Computed values

At the DFT-r2SCAN level, monoclinic HgCdSSe (Cm) shows an alloy formation enthalpy from the R3m parent compounds Hg2SSe and Cd2SSe of 6.939 meV per atom.